First-principles data

We ran r²SCAN+U on monoclinic W2Ta2O11 [#12] and found that its energy of formation is -2.7 eV/atom.
When monoclinic SrTh2GeNb2O12 [#15] is calculated with r2SCAN meta-GGA, the shear modulus is 58 GPa and the Young's modulus is 155 GPa.
When orthorhombic CaSi7As2 [#38] is calculated with r2SCAN meta-GGA, the volume is 22 Å³/atom.
We ran r²SCAN+rVV10 on monoclinic ordered CdGeAs1.5P0.5 [#5] and found that its volume is 24 Å³/atom.
We ran r2SCAN meta-GGA on tetragonal Th2PbO2 [#139] and found that its net moment is 0.0 μB/atom.
When LiAlW2N4 [P-3m1] is calculated with r2SCAN meta-GGA, the volume is 9 Å³/atom.
When hexagonal MoMgN2 [#194] is calculated with HSE06 hybrid DFT, the calculated band gap is 1.2 eV.
When GaMo2O6 [Pc] is calculated with r²SCAN+U, the bulk modulus is 234 GPa.